Calculated properties

We ran r2SCAN+rVV10 on rev-vdW-DF2 geometries on an ordered monolayer of the thiol C18H38S (R-SH → RS* + ½ H2, R = octadecyl) on bare Cu(111) (4.55 molecules per nm², 1 per cell) (remark: not checked against measurements; without the metal adatoms that real thiolates bind) and found that its energy change per molecule on reaction of the gas with the uncoated surface (negative if energy is released) is -2.80 eV.
We ran optB88-vdW on rev-vdW-DF2 geometries on an ordered monolayer of the alkyne C6H10 (R-C≡CH → RCC* + ½ H2, R = butyl) on adsorbate-free Ru(0001) surface (areal density 5.29 nm⁻², 1-molecule supercell) (remark: not checked against measurements) and found that its energy change per molecule on reaction of the gas with the uncoated surface (negative if energy is released) is -2.63 eV.